Computed values

Ge1 Si9 in R3m, No. 160 by the study of doping limits (r²SCAN, against HSE06's band edges) → p-type doping limit above the valence-band top -1.37 eV, n-type doping limit below the conduction-band bottom -1.52 eV
Sr3CrO5 in P4/ncc by r²SCAN+U → magnetic moment 0.00 μB/atom
Ag2 Ca6 Sb1 Te9 in P-31m, No. 162 by r2SCAN → theoretical band gap 0.00 eV
Al5 Be1 Cu4 Li1 Mg9 Te20 in I-4, No. 82 by HSE06 → theoretical band gap 2.58 eV
K3Li6BaMn2O8 in C2/c by r²SCAN+U (remark: the magnetic order is undecided) → magnetic moment 0.00 μB/atom
(001)-oriented Co1 Ge1 Zn1 surface in P4/nmm, No. 129 by RPBE → adsorption energy of C by RPBE 3.59 eV, adsorption energy of CH3 by RPBE 0.60 eV, adsorption energy of C less that of CH3 by RPBE 2.98 eV
Zr15O29(TeO3) in P1 by r2SCAN → density 5.82 g/cm³, cohesive energy 7.28 eV/atom
Be1 Mg1 Te2 in Pmc21, No. 26 by r²SCAN+rVV10 → bulk modulus 48 GPa
1T-TaSe2 by r²SCAN+D4 → formation energy -0.92 eV/atom
Co12Ir23Zn13 in P3m1 by r2SCAN → formation energy -0.09 eV/atom
LiMgPt2 in Fm-3m by r2SCAN → magnetic moment 0.00 μB/atom
Ag6 Cs2 Cu44 K1 in P-3, No. 147 by r2SCAN → magnetic moment 0.00 μB/atom